Calculated properties

- glassy Hf₂Si₂O₅N₂, reaction Hf-O + H2O → Hf-OH + H-O of one molecule with one Hf-O bond, one bond chosen for product stability, 1.96 Å long, coordination 6 O at the attacked Hf and 2 Hf at the leaving O, angle at that O 147°: transition-state theory on r2SCAN+rVV10 (remark: not checked against measurements; a learned potential made the glass; other bonds change too; the search is unsure in glasses with a metal; the attacked bond doesn't fully break; no tunnelling or back reaction) log10 of the rate constant in s⁻¹ (once the molecule is beside the bond, 400 °C) 5.4, log10 of the rate per bond in s⁻¹ (in equilibrium with the gas at 1 bar, 400 °C) 5.4, log10 of the rate constant in s⁻¹ (once the molecule is beside the bond, 900 °C) 8.6, log10 of the rate per bond in s⁻¹ (in equilibrium with the gas at 1 bar, 900 °C) 7.9
- amorphous In-Ga-Zn oxide (In:Ga:Zn = 4:2:3), Zn atom (neighbours O at 1.91, 1.98, 1.98 and 2.00 Å; nearest metal Zn at 2.80 Å), defect-free, quenched sample 4: r2SCAN ΔSCF (remark: not checked against measurements; a learned potential made the glass) core-level Zn 2p binding-energy shift (relative to its element's mean in the defect-free film) 0.28 eV
- Cu (Fm-3m), W migration by the vacancy mechanism, path: the lowest for long-range travel, on Cu's site, paired with a vacancy of Cu: GGA-PBEsol migration barrier 1.15 eV
- wurtzite AlN (P63mc), interstitial N, in its lowest form at each charge: HSE (remark: not checked against measurements) transition level above the valence band top at a hydrostatic volume change of -1.5% (+1/0) 2.181 eV, transition level above the valence band top at a hydrostatic volume change of +1.5% (+1/0) 2.209 eV, transition level above the valence band top at -2% biaxial strain in the (001) plane (+1/0) 2.221 eV, transition level above the valence band top at +2% biaxial strain in the (001) plane (+1/0) 1.955 eV, transition level above the valence band top at -1% strain under uniaxial stress along [100] in the most favourable orientation (+1/0) 2.227 eV, transition level above the valence band top at +1% strain under uniaxial stress along [100] in the most favourable orientation (+1/0) 2.146 eV
- Ge substituting for Te in free-standing monolayer 2H-MoTe₂: HSE most stable charge with Fermi level in mid gap 0.00 e, highest stable charge 0.00 e, lowest stable charge -1 e
- Ta in place of one Ru atom 3.9 Å below the stepped Ru(10-15) surface: BEEF-vdW on rescaled rev-vdW-DF2 geometries (remark: the same calculation in rev-vdW-DF2 missed its lab check on pure metals) substitution energy (Ta taken from solid Ta, Ru returned to solid Ru) -0.91 eV
- reaction acac* → CH3C(O)CHC(CH2)O* + H* on Si-terminated CoSi2(111), acac: acetylacetonate: r2SCAN+rVV10//rev-vdW-DF2 (remark: the same calculation in rev-vdW-DF2 missed its lab check) activation barrier from the adsorbed reactant 0.61 eV
- initially clean β-Si₃N₄(10-10) with 6.0 N/nm² replaced by F (3 F per N), removal of one surface atom as SiF4(g), 1.32 nm² surface cell: rev-vdW-DF2//r2SCAN+rVV10 (remark: not checked against measurements; a rebuilt layer, which a real surface needn't reach; an upper bound) removal energy (at the easiest site found, with any ligands taken from the surface) 2.79 eV
- non-crystalline Ga₂O₃, O atom (bonded to 3 Ga; 3.10 Å from the defect) at an O vacancy (charge +2; the missing O was bonded to 4 Ga; nearest metals Ga at 1.9 Å, Ga at 2.1 Å, Ga at 2.4 Å, Ga at 2.6 Å and Ga at 3.1 Å): r²SCAN (remark: such values missed their lab check; a learned potential made the glass) quadrupole coupling C_Q of ¹⁷O 5.26 MHz, field-gradient asymmetry η 0.59
- CHCOH* fragmentation step giving COH* + CH* on an Ni(111) slab: harmonic transition-state theory on optB88-vdW//rev-vdW-DF2 (remark: the same calculation in rev-vdW-DF2 missed its lab check on barriers) log10 of the forward rate constant in s⁻¹ (200 °C) 3.1, log10 of the forward rate constant in s⁻¹ (300 °C) 4.9, log10 of the forward rate constant in s⁻¹ (400 °C) 6.1, log10 of the backward rate constant in s⁻¹ (300 °C, per site at unit coverages) 3.7, log10 of the reaction probability per collision from the gas (300 °C) 0.0
- non-crystalline In–Ga–Zn oxide with [In]:[Ga]:[Zn] = 1:1:2, Ga atom (bonded to 4 O; 3.05 Å from the defect) at interstitial H (charge -1; as H on metal; nearest metals Zn at 1.7 Å, In at 2.0 Å, Zn at 2.5 Å, Ga at 3.1 Å and Zn at 3.1 Å): r²SCAN (remark: such values missed their lab check; a learned potential made the glass; usually not the lowest form at this charge; the sign means little, as η is near 1) quadrupole coupling C_Q of ⁷¹Ga 16.1 MHz, field-gradient asymmetry η 0.91
- monoclinic HfO₂, H interstitial defect, charge 0, spin 1/2, about C1 symmetry, nucleus: O with 4 Hf at 2.14 to 2.26 Å, 2.47 Å from the atom with the most spin: PBEsol on HSE06 geometries (remark: this charge is never the stable one) isotropic ¹⁷O hyperfine coupling a -6.65 MHz, axial ¹⁷O hyperfine coupling b (A∥ = a + 2b) -4.55 MHz, net spin on the atom (in its Voronoi cell) 0.027 electrons
- Lu₂Ni₁₂As₇ (P-6), r2SCAN-relaxed structure: HSE ballistic conductance per area (across the (0001) plane) 0.428 ×10¹⁵ S/m², ballistic conductance per area (across the (10-10) plane) 0.195 ×10¹⁵ S/m², ballistic conductance per area (across the (11-20) plane) 0.197 ×10¹⁵ S/m², ballistic conductance per area (across the (10-11) plane) 0.406 ×10¹⁵ S/m²
- Si(110) surface with all other sites capped by H, gain peak (mostly the scissor of BH2 bonded to Si) in the infrared difference spectrum (after less before, reacting groups only, field normal to the surface, 20 cm-1 line width) of the step BH3(g) → BH2* + H* (at two bonded surface atoms (bare Si and bare Si)), cell area 1.3 nm²: r2SCAN+rVV10 (remark: not checked against measurements; this method's intensities are noisy on Si and Ge, and weak ones by twofold or more; the product may have lower forms) infrared intensity gained (per cell, as that of one line of the same height) 11 km/mol
- bare C54-TiSi2(001), reaction HfCl4 → HfCl3* + Cl* at a full inhibitor layer of pyridine (bound by pyridine → C5H4N* + H*; 3.8 per nm²), less one molecule per cell,, 1.57 nm² cell, gas at 10 Pa: transition-state theory on r2SCAN+rVV10 (remark: not checked against measurements; a higher saddle may lie on the way; the slab has a lower form; with estimated vibrations) Arrhenius activation energy of the reaction from the adsorbed state (250 °C) 0.62 eV, log10 of the prefactor of the reaction from the adsorbed state in s⁻¹ (250 °C) 13.1, log10 of the rate constant of the reaction from the adsorbed state in s⁻¹ (250 °C) 7.1, log10 of the reverse rate constant in s⁻¹ (250 °C) 12.5, log10 of the forward rate per site in s⁻¹, ignoring the reverse reaction (250 °C) 2.0
- non-crystalline In–Ga–Zn oxide with [In]:[Ga]:[Zn] = 2:1:1, Zn atom (bonded to 5 O at 1.99 to 2.47 Å), pristine, quenched model 6: r2SCAN with semicore states (remark: such values missed their lab check; a learned potential made the glass) quadrupole coupling C_Q of ⁶⁷Zn -8.1 MHz
- ZnSe (F-43m), slip by 1/6[11-2] on (111), in the glide set, under 2% tensile biaxial strain in the plane: PBEsol on r2SCAN geometries (remark: not checked against measurements) unstable stacking fault energy (relaxed only along the normal) 679 mJ/m², fault energy after the whole slip (relaxed only along the normal) 24.2 mJ/m²
- N on O's site in amorphous Ga-Zn oxide (Ga:Zn = 2:1), at an O site originally bonded to Ga at 1.94 Å, Zn at 1.97 Å, Zn at 1.98 Å, Ga at 2.13 Å: HSE (remark: a learned potential made the glass; not checked against measurements, and a related check on crystals missed; a single hole may be bound too weakly; one site in one model) transition level below conduction band (+1/0) 1.75 eV, transition level below conduction band (0/-1) 2.08 eV, transition level above valence band (+1/0) 1.34 eV, transition level above valence band (0/-1) 1.01 eV
- gas-phase dissociative electron attachment e⁻ + i-C3F7I → CF3CICF3⁻ + F, parent molecule: heptafluoro-2-iodopropane: r2SCAN-D4//ωB97X-D3(BJ) (remark: not checked against measurements) thermochemical threshold energy at 0 K 1.61 eV
- reaction CHC(CF₃)O* + O* → CC(CF₃)O* + OH* on the Rh(211) surface: rev-vdW-DF2 (remark: not checked against measurements) reaction energy (each species adsorbed separately) -0.74 eV
- wurtzite AlN containing 16.7 at.% lanthanum relative to total cations, (0001)-oriented film at -3% biaxial strain, single Al₄₀La₈N₄₈ special quasirandom structure, monodomain: GGA-PBEsol (remark: the same calculation in r2SCAN+rVV10 missed its lab check) piezoelectric constant d33,f of a clamped film (along its normal) 2.74 pm/V
- ScAl (Pm-3m), interstitial Cl diffusion, p(Cl₂) = 1 bar, dilute-solution approximation, compound formation neglected: r2SCAN + harmonic transition-state theory (remark: not checked against measurements) log10 of the permeability in atoms/(m s) (100 °C) -13.2, log10 of the permeability in atoms/(m s) (400 °C) 0.7, log10 of the permeability in atoms/(m s) (800 °C) 7.2
- dissociation of [SbCl(OH)₅]⁻ into [SbOCl(OH)₄]²⁻ and H⁺ in water: LC-ωPBE-D3(BJ)/SMD//B3LYP-D4 with no outer waters and a literature proton hydration energy (remark: the same calculation in ωB97M-V/SMD missed its lab check; the method's mean absolute error on like measurements is 4.1 log units) pKa at 25 °C 22.6
- fcc Cu(111) / Al-terminated θ-CuAl2(110) junction, stack order bottom → top, 4:1 coincidence-lattice match, strained by at most 2.7%, twist angle 28° between consecutive crystals' close-packed rows: r2SCAN + Landauer transport (remark: this method missed its lab check on sharp joins of pure metals; an idealized interface; may not be converged) specific resistance 0.706 fΩ m², mean electron reflection probability (incident from the lower Cu) 47.8 %, mean electron reflection probability (incident from the upper CuAl2) 34.9 %, Landauer conductance per area 0.5858 ×10¹⁵ S/m²